First-principles data

[r2SCAN+rVV10] InS (space group R3m, #160): √⟨u_c²⟩ of In at 298 K = 0.217 angstrom, root-mean-square displacement of indium perpendicular to the c axis at 298 K = 0.143 angstrom, √⟨u_c²⟩ of S at 298 K = 0.125 angstrom, root-mean-square displacement of sulfur perpendicular to the c axis at 298 K = 0.105 angstrom